DFT results

compound; case; theory; remark; Ir 4f7/2 core-level binding energy relative to EF (calibrated against one experimental peak) [eV]; Ir 4f7/2 relative binding energy (substrate line set to zero) [eV]; initial-state contribution to the Ir 4f7/2 core-level shift relative to the substrate peak [eV]; final-state component of the Ir 4f7/2 CLS (referenced to the substrate line) [eV]
Ir(111) (clean surface); "surface Ir atom (bonded to 9 Ir, and to S of the adsorbate; 0.1 Å above the adsorbate-free surface's top heavy atom; one of 2 alike) beside reacted SOCl2 (split into OS (on Ir) and 2 × Cl (on Ir)), areal coverage of 0.98 per square nanometer"; r²SCAN ΔSCF on r²SCAN+rVV10 geometries; other products may be lower; 60.51; -0.29; -0.43; 0.14